Simulation summary

rutile GeO2 (#136), pair made of a vacant Ge site and substitutional Si on the Ge site (Va_Ge–Si_Ge), charge -2, C1 symmetry
functional: DFT-r2SCAN
average distance between the defect Si atom and 6 neighboring O atoms: 1.791 Å
total spin magnetic moment: 2 Bohr magnetons